protonolysis reaction RhCl(CO)2(g) + PH3(g) → Rh(PH2)(CO)2(g) + HCl(g) by collision-limit rate theory on ωB97M-V//ωB97X-D3(BJ) (remark: this method missed its lab check on rates; no saddle was found, and the real rate may be far lower; the pair may be trapped as a complex) => log10 of an upper bound on the reaction probability per collision (100 °C, high-pressure limit) -6.6, log10 of an upper bound on the reaction probability per collision (200 °C, high-pressure limit) -5.2, log10 of an upper bound on the reaction probability per collision (300 °C, high-pressure limit) -4.3, log10 of an upper bound on the reaction probability per collision (400 °C, high-pressure limit) -3.7
the gas-phase ligand exchange Sc(Me-amd)Cp2 + AlCl3 → Sc(Me-amd)CpCl + AlCpCl2, Me-amd: N,N'-dimethylacetamidinate by collision-limit rate theory on ωB97M-V//ωB97X-D3(BJ) (remark: not checked against measurements; no saddle was found, and the real rate may be far lower; the pair may be trapped as a complex) => log10 of an upper bound on the reaction probability per collision (100 °C, high-pressure limit) -1.6, log10 of an upper bound on the reaction probability per collision (200 °C, high-pressure limit) -0.9, log10 of an upper bound on the reaction probability per collision (300 °C, high-pressure limit) -0.6, log10 of an upper bound on the reaction probability per collision (400 °C, high-pressure limit) -0.4